DFT results

## SrTiO3–CaZrO3 perovskite superlattice with (111) orientation, 3 and 1 cation planes in turn, stress-free, space group R3, pseudocubic axes a ≤ b ≤ c
PBEsol on r2SCAN+rVV10 geometries results
remark: not checked against measurements
mean Born effective charge Z*aa of O: -3.01 e
bb component of the Born effective charge tensor averaged over O sites: -3.01 e
⟨Z*cc⟩ of O: -3.01 e

## Ruddlesden-Popper Sr2TiO4 with 1 La for Sr and 1 Na for Sr in 4 formula units, lowest arrangement found, stress-free, space group Cm, the ideal Ruddlesden-Popper cell's axes a ≤ b
PBEsol on r2SCAN+rVV10 geometries results
remark: not checked against measurements
mean Born effective charge Z*aa of O: -2.92 e
bb component of the Born effective charge tensor averaged over O sites: -2.92 e
⟨Z*cc⟩ of O: -2.59 e

## RP-structured Sr3Ti2O7, (001) film at 0% biaxial strain, space group I4/mmm, the ideal Ruddlesden-Popper cell's axes a ≤ b
PBEsol on r2SCAN+rVV10 geometries results
remark: not checked against measurements
mean Born effective charge Z*aa of O: -3.07 e
bb component of the Born effective charge tensor averaged over O sites: -3.07 e
⟨Z*cc⟩ of O: -2.82 e

## cell of 16 MgO formula units in the NaCl structure with 4 Sr substituting for Mg, one quasi-random cell, stress-free, space group P1, pseudocubic axes a ≤ b ≤ c
PBEsol on r2SCAN+rVV10 geometries results
remark: not checked against measurements
mean Born effective charge Z*aa of O: -2.14 e
bb component of the Born effective charge tensor averaged over O sites: -2.14 e
⟨Z*cc⟩ of O: -2.18 e

## rutile-structured TiO2 with 2 gadolinium substituted for titanium and 1 missing oxygen atom per 8 formula units, lowest arrangement found, stress-free, space group C2, the ideal rutile cell's axes a ≤ b
PBEsol on r2SCAN+rVV10 geometries results
remark: not checked against measurements
mean Born effective charge Z*aa of O: -2.60 e
bb component of the Born effective charge tensor averaged over O sites: -2.60 e
⟨Z*cc⟩ of O: -3.00 e

## lead-doped TiO2 anatase (2 Pb in place of titanium and 2 vacant oxygen sites in 8 formula units), lowest arrangement found, stress-free, space group P-1, the ideal anatase cell's axes a ≤ b
DFT-PBEsol results
remark: not checked against measurements; the anatase cell is probably only metastable
mean Born effective charge Z*aa of O: -2.73 e
bb component of the Born effective charge tensor averaged over O sites: -2.47 e
⟨Z*cc⟩ of O: -2.86 e

## perovskite SrHfO3 with 1 Mg for Hf and 2 Nb for Hf in 8 formula units, lowest arrangement found, stress-free, space group P-1, pseudocubic axes a ≤ b ≤ c
PBEsol on r2SCAN+rVV10 geometries results
remark: not checked against measurements
mean Born effective charge Z*aa of O: -2.75 e
bb component of the Born effective charge tensor averaged over O sites: -2.71 e
⟨Z*cc⟩ of O: -2.73 e

## perovskite SrTiO3 with 1 Y and 1 Nb both substituting for Ti per 8 formula units, lowest arrangement found, stress-free, space group P1, pseudocubic axes a ≤ b ≤ c
PBEsol on r2SCAN+rVV10 geometries results
remark: not checked against measurements
mean Born effective charge Z*aa of O: -2.81 e
bb component of the Born effective charge tensor averaged over O sites: -2.91 e
⟨Z*cc⟩ of O: -2.90 e

## rutile TiO2/HfO2 (001) superlattice, 2 and 2 cation planes in turn, stress-free, space group I-4, the ideal rutile cell's axes a ≤ b
PBEsol on r2SCAN+rVV10 geometries results
remark: not checked against measurements; functionals give different space groups
mean Born effective charge Z*aa of O: -2.91 e
bb component of the Born effective charge tensor averaged over O sites: -2.91 e
⟨Z*cc⟩ of O: -3.40 e

## perovskite BaTiO3 with 1 Y and 1 Ta both substituting for Ti per 8 formula units, lowest arrangement found, stress-free, space group Cm, pseudocubic axes a ≤ b ≤ c
PBEsol on r2SCAN+rVV10 geometries results
remark: not checked against measurements
mean Born effective charge Z*aa of O: -2.92 e
bb component of the Born effective charge tensor averaged over O sites: -2.92 e
⟨Z*cc⟩ of O: -2.71 e

## cell of 16 MgO formula units in the NaCl structure with 1 Be substituting for Mg, (001) film at +2% biaxial strain, space group Cm, pseudocubic axes a ≤ b
PBEsol on r2SCAN+rVV10 geometries results
remark: not checked against measurements
mean Born effective charge Z*aa of O: -1.98 e
bb component of the Born effective charge tensor averaged over O sites: -1.98 e
⟨Z*cc⟩ of O: -1.96 e

## RP-structured Sr2TiO4, (001) film clamped to the lattice of LaNiO3, space group I4/mmm, the ideal Ruddlesden-Popper cell's axes a ≤ b
PBEsol on r2SCAN+rVV10 geometries results
remark: not checked against measurements
mean Born effective charge Z*aa of O: -3.01 e
bb component of the Born effective charge tensor averaged over O sites: -3.01 e
⟨Z*cc⟩ of O: -2.58 e

## anatase TiO2 with 1 Mg for Ti and 2 F for O in 8 formula units, lowest arrangement found, stress-free, space group Cm, the ideal anatase cell's axes a ≤ b
PBEsol on r2SCAN+rVV10 geometries results
remark: not checked against measurements
mean Born effective charge Z*aa of O: -3.09 e
bb component of the Born effective charge tensor averaged over O sites: -2.74 e
⟨Z*cc⟩ of O: -2.64 e
mean Born effective charge Z*aa of F: -1.41 e
bb component of the Born effective charge tensor averaged over F sites: -1.92 e
⟨Z*cc⟩ of F: -1.34 e

## perovskite SrTiO3 with 1 Mg and 2 Ta both substituting for Ti per 8 formula units, lowest arrangement found, stress-free, space group P1, pseudocubic axes a ≤ b ≤ c
PBEsol on r2SCAN+rVV10 geometries results
remark: not checked against measurements; its symmetry isn't settled
mean Born effective charge Z*aa of O: -2.97 e
bb component of the Born effective charge tensor averaged over O sites: -2.97 e
⟨Z*cc⟩ of O: -2.94 e

## perovskite SrHfO3 with 1 Y and 1 Ta both substituting for Hf per 8 formula units, lowest arrangement found, stress-free, space group P-1, pseudocubic axes a ≤ b ≤ c
PBEsol on r2SCAN+rVV10 geometries results
remark: not checked against measurements
mean Born effective charge Z*aa of O: -2.73 e
bb component of the Born effective charge tensor averaged over O sites: -2.73 e
⟨Z*cc⟩ of O: -2.74 e

## rutile-phase TiO2 with 1 substitutional Hf on the Ti sublattice per 8-formula-unit supercell, (110) film clamped to the lattice of SnO2, space group Cm, the ideal rutile cell's axes a ≤ b
PBEsol on r2SCAN+rVV10 geometries results
remark: not checked against measurements; functionals give different space groups; for one orientation of the dopants
mean Born effective charge Z*aa of O: -2.84 e
bb component of the Born effective charge tensor averaged over O sites: -2.84 e
⟨Z*cc⟩ of O: -3.20 e

## rock-salt MgO with 4 Be for Mg in 16 formula units, one quasi-random cell, (001) film at -1% biaxial strain, space group P1, pseudocubic axes a ≤ b
PBEsol on r2SCAN+rVV10 geometries results
remark: not checked against measurements
mean Born effective charge Z*aa of O: -1.94 e
bb component of the Born effective charge tensor averaged over O sites: -1.95 e
⟨Z*cc⟩ of O: -1.95 e

## rutile cell of 8 TiO2 formula units with 4 Ti replaced with Ga and 2 O atoms removed, lowest arrangement found, stress-free, space group P1, the ideal rutile cell's axes a ≤ b
PBEsol on r2SCAN+rVV10 geometries results
remark: not checked against measurements; the rutile cell is probably only metastable
mean Born effective charge Z*aa of O: -2.40 e
bb component of the Born effective charge tensor averaged over O sites: -2.46 e
⟨Z*cc⟩ of O: -2.75 e

## rutile-structured TiO2 with 2 yttrium substituted for titanium and 1 missing oxygen atom per 8 formula units, lowest arrangement found, (110) film clamped to the lattice of SnO2, space group Imm2, the ideal rutile cell's axes a ≤ b
PBEsol on r2SCAN+rVV10 geometries results
remark: not checked against measurements; for one orientation of the dopants
mean Born effective charge Z*aa of O: -2.62 e
bb component of the Born effective charge tensor averaged over O sites: -2.62 e
⟨Z*cc⟩ of O: -2.99 e

## perovskite CaTiO3 with 1 Sc and 1 Nb both substituting for Ti per 8 formula units, lowest arrangement found, stress-free, space group P1, pseudocubic axes a ≤ b ≤ c
PBEsol on r2SCAN+rVV10 geometries results
remark: not checked against measurements
mean Born effective charge Z*aa of O: -3.01 e
bb component of the Born effective charge tensor averaged over O sites: -3.00 e
⟨Z*cc⟩ of O: -2.96 e

## rutile TiO2/ZrO2 (100) superlattice, 1 and 1 cation planes in turn, stress-free, space group Cmc21, the ideal rutile cell's axes
PBEsol on r2SCAN+rVV10 geometries results
remark: not checked against measurements
mean Born effective charge Z*aa of O: -2.87 e
bb component of the Born effective charge tensor averaged over O sites: -2.87 e
⟨Z*cc⟩ of O: -3.07 e

## SrTiO3–CaHfO3 perovskite superlattice with (111) orientation, 3 and 1 cation planes in turn, stress-free, space group R3, pseudocubic axes a ≤ b ≤ c
PBEsol on r2SCAN+rVV10 geometries results
remark: not checked against measurements
mean Born effective charge Z*aa of O: -3.01 e
bb component of the Born effective charge tensor averaged over O sites: -3.01 e
⟨Z*cc⟩ of O: -3.01 e

## rutile TiO2 with 2 Al for Ti and 1 O vacancy in 16 formula units, lowest arrangement found, (101) film at -1% biaxial strain, space group P1, the ideal rutile cell's axes
PBEsol on r2SCAN+rVV10 geometries results
remark: not checked against measurements; the rutile cell can't hold a distortion that may lower it; for one orientation of the dopants
mean Born effective charge Z*aa of O: -2.77 e
bb component of the Born effective charge tensor averaged over O sites: -2.75 e
⟨Z*cc⟩ of O: -3.43 e

## anatase TiO2 with 1 Sr for Ti and 2 F for O in 16 formula units, lowest arrangement found, stress-free, space group P-4m2, the ideal anatase cell's axes a ≤ b
PBEsol on r2SCAN+rVV10 geometries results
remark: not checked against measurements
mean Born effective charge Z*aa of O: -3.09 e
bb component of the Born effective charge tensor averaged over O sites: -3.09 e
⟨Z*cc⟩ of O: -2.84 e
mean Born effective charge Z*aa of F: -2.20 e
bb component of the Born effective charge tensor averaged over F sites: -2.20 e
⟨Z*cc⟩ of F: -0.87 e